Computed values

Task: estimate the r2SCAN+D3(BJ) result for Zr3Hf2S7Se3 in P3m1.
Answer: mean electron mass 0.61 electron masses

Task: estimate the DFT-r2SCAN result for tetragonal UWN4 in P4/mmm (remark: without LO-TO splitting).
Answer: top optical phonon 752 cm⁻¹